Computed values

With r²SCAN+rVV10, we obtain for the etch step (*Ge)GeF3 + HF(g) → *GeH + GeF4(g) (HF breaking the last Ge-Ge back bond; once the site has reacted with 2 F2) on F-Ge(100) surface (2×1, 1 F on each dimer atom) (lateral cell size: 1.28 nm²) a Ge-F distance at the transition state (a bond that the reaction forms) of 1.88 Å, a Ge-H distance at the transition state (a bond that the reaction forms) of 1.81 Å, a scissile F–H bond length in the transition structure of 1.21 Å, a scissile Ge–Ge bond length in the transition-state geometry of 2.89 Å and a lower bound on the wavenumber of the unstable (imaginary) mode at the TS of 940 cm⁻¹.